Within r²SCAN+rVV10, ZnScInSe4 (space group P21/c) is found to have a volume per atom of 26 A^3/atom. Cu3Mo (space group Pbcm, No. 57) was studied in DFT-r2SCAN, where its mass per unit volume equals 9.41 g cm⁻³, its decomposition energy (negative if stable) equals 54 meV/atom, its E_coh equals 4.27 eV per atom and its density of states at the Fermi energy equals 0.43 per eV per atom. Within DFT-r2SCAN, InSi6 (space group P-3m1) is found to have a mass per unit volume of 3.16 g cm⁻³, a decomposition energy (negative if stable) of 7 meV/atom, an E_coh of 4.34 eV per atom and a density of states at the Fermi energy of 0.06 per eV per atom. CuHfO6Y2 (space group C2/c, No. 15) was studied in DFT-r2SCAN, where its volume per atom equals 12 A^3/atom. polar orthorhombic O2Zr was studied in the RPA on two polymorphs, where its random-phase approximation (RPA) correction to the energy with respect to the initial structure equals 0.0 meV/atom and its E_RPA − E_RPA(start) equals 0.0 meV/atom. Within r²SCAN+U, MgO4Ti3 (space group R3, No. 146) is found to have an E_form of -2.7 eV per atom. Within DFT-r2SCAN, Cr3IrS6 (space group R-3, No. 148) is found to have a net spin moment of 0.3 μB per atom. Within DFT-r2SCAN, LaMoN3 (space group Pnma) (no spin) is found to have an E_form of -0.9 eV per atom. La2N2S2Si (space group P2_1/c, No. 14) was studied in r²SCAN+rVV10, where its mass per unit volume equals 4.46 g cm⁻³, its decomposition energy (negative if stable) equals 150 meV/atom and its E_coh equals 6.06 eV per atom. Co3CuNi3 (space group P6/mmm, No. 191) was studied in DFT-r2SCAN, where its net spin moment equals 1.1 μB per atom. B2CuTa2 (space group P4/mbm, No. 127) was studied in DFT-r2SCAN, where its E_form equals -0.5 eV per atom. Y2MgTe4 (space group P-1) (no spin) was studied in r²SCAN+rVV10, where its volume per atom equals 32 A^3/atom. Within the learned potential PET-MAD, at its own relaxed structure and not DFT's, W3Ge2 (space group C2/m) is found to have a MLIP-relaxed volume of 18.81 A^3/atom, a formation energy ΔEf with structures relaxed and evaluated by a machine-learned interatomic potential of 0.102 eV per atom and a MLIP energy above competing phases (MLIP-relaxed structures) of 102 meV/atom. A (331)-oriented surface of Co7Rh (space group Fm-3m, No. 225) was studied in DFT-r2SCAN, where its surface formation energy equals 2.5 J m-2. Within r²SCAN+rVV10, Co3S5Ti (space group Cm, No. 8) is found to have an E_form of -0.7 eV per atom. HfMn4 (space group I4/m, No. 87) was studied in DFT-r2SCAN, where its bulk modulus equals 78 GPa. The (100) surface of LiNiPd2 (space group P4/mmm) was studied in DFT-PBEsol, where its surface formation energy equals 1.6 J m-2. Zr2Nb5WFe11 (space group P-6m2) was studied in DFT-r2SCAN, where its elastic shear modulus equals 86 GPa and its modulus of elasticity equals 218 GPa. Experiment gives CuO4W (P-1) a density of 7.5 g/cm³ (298 K). Within r²SCAN+U, CuO4W (space group I4_1/a, No. 88) is found to have a mass per unit volume of 7.73 g cm⁻³ and a decomposition energy (negative if stable) of 101 meV/atom. Within DFT-r2SCAN, LaTa7O19 (space group P-6c2) is found to have a bulk modulus of 201 GPa. Be2GeN2O (space group P-4m2, No. 115) was studied in DFT-r2SCAN, where its net spin moment equals 0.0 μB per atom. Within DFT-r2SCAN, Pd3Si (space group I-4, No. 82) is found to have an elastic shear modulus of 34 GPa and a modulus of elasticity of 97 GPa. GeIn2 (space group P-3, No. 147) was studied in DFT-r2SCAN, where its net spin moment equals 0.0 μB per atom. NaMn6N9 (space group P-62m) was studied in DFT-r2SCAN, where its elastic shear modulus equals 31 GPa and its modulus of elasticity equals 81 GPa.